Simulation summary

With HISS, we obtain for SrGe3Si [I4mm] a volume of 21 Å³ per atom.
Calculations on tetragonal AgCuSc2Se4 [I-42m, #121] with r2SCAN+D3(BJ)-ATM yield a volume of 25 Å³ per atom.